First-principles data

We ran GGA-PBE on Al2CS (R3m, #160) and found that its unit-cell edge length a is 3.455 Å and its c is 18.23 Å.
We ran GGA-PBEsol on a Pt-for-Au substitution (Pt_Au) in Rb3Au3Sb2 (R-3m, #166) (1 in every 12 substituted) and found that its unit-cell edge length a is 6.377 Å, its c is 21.76 Å, its average distance from the impurity site to the 2 nearest atoms is 2.610 Å and its change in average atomic volume is -0.086 %.